Simulation summary

formula & symmetry & system & theory & remark & calculated band gap [eV] \\
\hline
tetragonal Mg₂ScTa₂ & I4/mmm & - & HSE & - & 0.00 \\
rhombohedral ClF₆K & R-3m & - & HSE & - & 4.46 \\
monoclinic C₈H₄N₂S₂ & P2₁/c & at 2 gigapascals & DD-r²SCANH & - & 4.47 \\
cubic FeTa₃ & Pm-3n & - & r²SCAN+rVV10 & - & 0.00 \\
monoclinic AgAuNi₈ & P2/m & - & PBEsol+DMFT & - & 0.00 \\
LaCuPb & P63mc & -1.5% biaxial strain in the (10-10) plane & r²SCAN+SOC & - & 0.00 \\
Sr4AuZn3 & Pmm2 & -2% biaxial strain in the (001) plane & HSE & - & 0.00 \\
monoclinic AgBrGa₂S₃ & Cm & - & DD-r²SCANH & - & 2.96 \\
orthorhombic Ag₂GeHgS₂Te₂ & Aem2 & - & HSE & - & 1.01 \\
monoclinic BrI₂Pt & C2/c & -1% equibiaxial strain in (001) & HSE & - & 1.06 \\
monoclinic Au₈Cu₂Mn & C2/m & +0.75% equibiaxial strain in (100) & HSE & - & 0.00 \\
monoclinic RhSb₂ & P2₁/c & ε_[100] = -2.4%, uniaxial & r²SCAN & doubtful: the gap is so narrow that the bands may be crossed or inverted & 0.10 \\
tetragonal O₂Sr & I4/mmm & at 3 gigapascals & HSE & - & 4.59 \\
orthorhombic MgMn₃Ni₃Y₅ & Imm2 & - & optPBE-vdW & - & 0.00 \\
orthorhombic Hf₄Mn & Ibam & - & BEEF-vdW & - & 0.00 \\
trigonal AlGaPSb & P3m1 & - & HSE03 & - & 0.00 \\